DFT-LDA gives a sheet of LiCuHf2Se5 (Cmcm) (2 layers) an ionization energy of 4.8 eV.

r2SCAN meta-GGA predicts that an isolated sheet of W4SeS7 (remark: doubtful) has an ionization energy of 5.9 eV.

r2SCAN+rVV10 predicts that a sheet of TiSn2S4Se2 (Cm) (2 layers) (remark: doubtful) has an ionization energy of 6.4 eV.

DFT (PBE) predicts that the GaIn4As5(100) surface (Imm2, No. 44) (slab thickness = 4.3 Å) has an ionization energy of 5.1 eV.

rev-vdW-DF2 predicts that the AlBN2(11-20) surface (R3m, No. 160) (slab thickness = 7.1 Å) has an ionization energy of 5.1 eV.

HSE06 hybrid DFT gives the InAl2N3(10-10) surface (P-3m1, No. 164) (slab thickness = 5.2 Å) (remark: doubtful: the k-points may have missed a band edge, or a crossing of bands) an ionization energy of 4.0 eV.

DFT (PBEsol) predicts that the antifluorite Li2Se(111) surface (slab thickness = 13.7 Å) has an ionization energy of 4.6 eV.

DFT (PBEsol) predicts that the (110) surface of AlN (Fm-3m) (15.7 Å film) has an ionization energy of 4.6 eV. Experimentally, AlN (P63mc) has an ionisation energy of 9.5 eV (air-exposed epitaxial film, unchanged after sputter and anneal, synchrotron ARUPS).